Computed values

r2SCAN gives substitutional Al on the Si site at the (112)[11̄0] symmetric tilt grain boundary of C11b MoSi₂ (number of solute atoms per unit GB area = 1.22 nm⁻²) (remark: not checked against measurements) a minimum E_seg with respect to an equivalent bulk MoSi₂ site (negative if bound) of -0.10 eV.